DFT results

compound  symmetry  system  method  computed E<sub>g</sub> [eV]  observed
wurtzite AlP  P63mc  -  GW (G0W0 from PBE)  2.75  AlP (F-43m): band gap 2.42 eV (298 K)
rhombohedral MgSbSe<sub>3</sub>  R-3  2D form, 1 layer thick  hybrid DFT (HSE06)  1.90  -